At the PBEsol on HSE06 geometries level, a $\mathrm{La_{Al}}$ center in α-aluminum(III) oxide in R$\bar{3}$c, No. 167 (charge state +1, total spin 1/2, approximate point group C1) shows a total net spin on aluminum atoms of 0.00 electrons, a total net spin on lanthanum atoms of 0.04 electrons and a total net spin on oxygen atoms of 0.96 electrons.
According to r2SCAN on HSE06 geometries, the $\mathrm{H_{i}}$–$\mathrm{N_{i}}$ center in wurtzite aluminium nitride (charge state +1, total spin 1/2, approximate point group C1) has a total net spin on aluminum atoms of 0.05 electrons, a total net spin on hydrogen atoms of 0.01 electrons and a total net spin on nitrogen atoms of 0.94 electrons.